Simulation summary

orthorhombic Ni₂Si (space group #62), vacancy-assisted Ge migration, at a Ni lattice site with a paired Ni vacancy, cell axes ordered b < a < c by DFT (r2SCAN) => germanium Bader net charge in the minimum-energy state 0.04 e, Ge magnetic moment in the lowest-energy configuration 0 μB, relaxation volume in the lowest-energy state 2.9 Å3, shortest Ge-Ni distance in the lowest-energy state 2.38 Å, shortest Ge-Si distance in the lowest-energy state 2.46 Å
BCl₃ adsorbed at the bare (001) face of monoclinic ZrO₂, coverage 0.93 per nm², reacted: split into BCl2 (on O and Zr) and Cl (on Zr), 1 B-Cl bond opened by rev-vdW-DF2//r2SCAN+rVV10 (remark: not checked against measurements; the surface is metastable, as it has a lower form; other products may be lower) => reactive adsorption energy relative to the gas-phase molecule (negative = exothermic) -3.99 eV